Computed values

| formula | symmetry | theory | result |
|---|---|---|---|
| tetragonal Pa<sub>2</sub>BaLi<sub>2</sub>O<sub>7</sub> | I4/mmm | DFT-r2SCAN | CBM effective mass 17.00 m_0 |
| trigonal Cr<sub>2</sub>EuCsO<sub>8</sub> | P-3m1 | DFT-r2SCAN | 300 K effective density of valence-band states N<sub>V</sub> 1.1e+21 per cm³; VB1–VB2 splitting in the spin channel of the VBM 0.00 eV; splitting between the highest spin-up and highest spin-down valence states 0.37 eV |